{"compound": "scheelite-type TcRbO4", "space_group": "No. 88", "method": "DFT (r2SCAN)", "ρ [g/cm3]": 3.66, "energy above the convex hull of competing phases [meV per atom]": -154, "cohesive energy Ec [eV/atom]": 4.91}
{"compound": "CeTaC2", "space_group": "Pnma", "method": "DFT (r2SCAN)", "ρ [g/cm3]": 10.01, "energy above the convex hull of competing phases [meV per atom]": -8, "cohesive energy Ec [eV/atom]": 7.34, "DOS at EF [per eV per atom]": 0.59}
{"compound": "AgBaP", "space_group": "No. 194", "method": "DFT (r2SCAN)", "ρ [g/cm3]": 5.84, "energy above the convex hull of competing phases [meV per atom]": -64, "cohesive energy Ec [eV/atom]": 3.65}
{"compound": "Rh2ScCa", "space_group": "No. 225", "method": "DFT (r2SCAN)", "ρ [g/cm3]": 6.80, "energy above the convex hull of competing phases [meV per atom]": 91, "cohesive energy Ec [eV/atom]": 4.89, "DOS at EF [per eV per atom]": 0.34}
{"compound": "Li4O(OH)2", "space_group": "C2/m", "method": "DFT (r2SCAN)", "ρ [g/cm3]": 1.78, "energy above the convex hull of competing phases [meV per atom]": 39, "cohesive energy Ec [eV/atom]": 3.88}
{"compound": "Al2PtLi", "space_group": "No. 225", "method": "DFT (r2SCAN)", "ρ [g/cm3]": 7.69, "energy above the convex hull of competing phases [meV per atom]": -23, "cohesive energy Ec [eV/atom]": 4.50, "DOS at EF [per eV per atom]": 0.23}
{"compound": "defect chalcopyrite In2ZnSe4", "method": "DFT (r2SCAN)", "ρ [g/cm3]": 5.28, "energy above the convex hull of competing phases [meV per atom]": -20, "cohesive energy Ec [eV/atom]": 3.10, "experiment": "density = 5.44 g/cm³ (defect chalcopyrite)"}
{"compound": "BaMg2Sb2", "space_group": "P-3m1", "method": "r2SCAN+rVV10", "ρ [g/cm3]": 4.44, "energy above the convex hull of competing phases [meV per atom]": -112, "cohesive energy Ec [eV/atom]": 3.25, "experiment": "density = 4.47 g/cm³ (Al2CaSi2 type, X-ray density)"}
{"compound": "CoP", "space_group": "No. 62", "method": "DFT (r2SCAN)", "ρ [g/cm3]": 6.60, "energy above the convex hull of competing phases [meV per atom]": -18, "cohesive energy Ec [eV/atom]": 4.56, "DOS at EF [per eV per atom]": 0.31, "experiment": "density = 6.24 g/cm³ (MnP type)"}
{"compound": "Ni8Th2Y2H", "space_group": "No. 115", "system": "nonmagnetic calculation", "method": "DFT (r2SCAN)", "ρ [g/cm3]": 8.95, "cohesive energy Ec [eV/atom]": 4.93, "DOS at EF [per eV per atom]": 0.647}
{"compound": "KSb(PO4)2", "space_group": "R-3", "method": "DFT (r2SCAN)", "ρ [g/cm3]": 3.47, "energy above the convex hull of competing phases [meV per atom]": -22, "cohesive energy Ec [eV/atom]": 4.92}
{"compound": "Ru2YP2", "space_group": "No. 139", "method": "DFT (LDA)", "ρ [g/cm3]": 7.83, "DOS at EF [per eV per atom]": 0.36}
{"compound": "matlockite-type SrBrF", "space_group": "No. 129", "method": "DFT (r2SCAN)", "ρ [g/cm3]": 4.71, "energy above the convex hull of competing phases [meV per atom]": -60}
{"compound": "AlTe2", "space_group": "C2/m", "method": "optB88-vdW", "ρ [g/cm3]": 4.82, "DOS at EF [per eV per atom]": 0.06}
{"compound": "příbramite (CuSbSe2)", "space_group": "No. 62", "method": "r2SCAN+rVV10", "ρ [g/cm3]": 6.06, "energy above the convex hull of competing phases [meV per atom]": -9, "cohesive energy Ec [eV/atom]": 3.33}
{"compound": "Pd3H4", "space_group": "No. 225", "method": "r2SCAN+rVV10", "ρ [g/cm3]": 7.74, "cohesive energy Ec [eV/atom]": 3.21, "DOS at EF [per eV per atom]": 0.214}
{"compound": "GaBe2AsTe2", "space_group": "No. 44", "method": "r2SCAN+rVV10", "ρ [g/cm3]": 5.16, "cohesive energy Ec [eV/atom]": 3.58}
{"compound": "Ga2Ta2Ti3C4", "space_group": "No. 166", "method": "DFT (r2SCAN)", "ρ [g/cm3]": 8.27, "energy above the convex hull of competing phases [meV per atom]": 25, "cohesive energy Ec [eV/atom]": 6.79, "DOS at EF [per eV per atom]": 0.43}
{"compound": "Fe2USi2", "space_group": "No. 139", "system": "nonmagnetic calculation", "method": "DFT (r2SCAN)", "ρ [g/cm3]": 9.52, "cohesive energy Ec [eV/atom]": 5.17, "DOS at EF [per eV per atom]": 0.415}
{"compound": "NiHf5Sb2", "space_group": "No. 140", "method": "DFT (r2SCAN)", "ρ [g/cm3]": 12.24, "energy above the convex hull of competing phases [meV per atom]": 54, "cohesive energy Ec [eV/atom]": 5.70, "DOS at EF [per eV per atom]": 0.79}
{"compound": "ordered Zr0.5Ti0.5Te2", "space_group": "No. 10", "method": "r2SCAN+rVV10", "ρ [g/cm3]": 6.18, "energy above the convex hull of competing phases [meV per atom]": 15, "cohesive energy Ec [eV/atom]": 4.41, "DOS at EF [per eV per atom]": 0.33}
{"compound": "GaLa3", "space_group": "No. 221", "method": "DFT-PBE", "ρ [g/cm3]": 6.68, "energy above the convex hull of competing phases [meV per atom]": 53, "cohesive energy Ec [eV/atom]": 4.09, "DOS at EF [per eV per atom]": 1.48}
{"compound": "Pd12Zr4H", "space_group": "No. 156", "system": "nonmagnetic calculation", "method": "DFT (r2SCAN)", "ρ [g/cm3]": 10.53, "cohesive energy Ec [eV/atom]": 5.14, "DOS at EF [per eV per atom]": 0.206}
{"compound": "U3Tl10K2O15", "space_group": "No. 8", "method": "DFT (r2SCAN)", "ρ [g/cm3]": 8.63, "energy above the convex hull of competing phases [meV per atom]": 21, "cohesive energy Ec [eV/atom]": 4.64}
{"compound": "SnCuNi3Tb", "space_group": "No. 160", "method": "DFT (r2SCAN)", "ρ [g/cm3]": 9.81, "energy above the convex hull of competing phases [meV per atom]": 49, "DOS at EF [per eV per atom]": 0.66}
{"compound": "Rh2GeSb", "space_group": "P21/c", "method": "DFT (r2SCAN)", "ρ [g/cm3]": 9.86, "energy above the convex hull of competing phases [meV per atom]": -29, "cohesive energy Ec [eV/atom]": 4.90, "DOS at EF [per eV per atom]": 0.20}
{"compound": "CuKrI", "space_group": "No. 129", "method": "r2SCAN+D4", "ρ [g/cm3]": 4.52, "energy above the convex hull of competing phases [meV per atom]": 32}
{"compound": "InPd2Pr", "space_group": "No. 194", "method": "DFT (r2SCAN)", "ρ [g/cm3]": 9.02, "energy above the convex hull of competing phases [meV per atom]": -18, "DOS at EF [per eV per atom]": 0.51}
{"compound": "ThLa2O5", "space_group": "No. 166", "method": "DFT (r2SCAN)", "ρ [g/cm3]": 7.76, "energy above the convex hull of competing phases [meV per atom]": 4, "cohesive energy Ec [eV/atom]": 7.37}
{"compound": "SnAuTh", "space_group": "No. 186", "method": "r2SCAN+rVV10", "ρ [g/cm3]": 12.22, "energy above the convex hull of competing phases [meV per atom]": 8, "cohesive energy Ec [eV/atom]": 5.26, "DOS at EF [per eV per atom]": 0.46}
{"compound": "NpO3F", "space_group": "Immm", "method": "DFT (r2SCAN)", "ρ [g/cm3]": 6.55, "energy above the convex hull of competing phases [meV per atom]": 89, "cohesive energy Ec [eV/atom]": 5.49}
{"compound": "SnBa", "space_group": "No. 63", "method": "DFT-PBE", "ρ [g/cm3]": 5.28, "cohesive energy Ec [eV/atom]": 3.24, "DOS at EF [per eV per atom]": 0.35}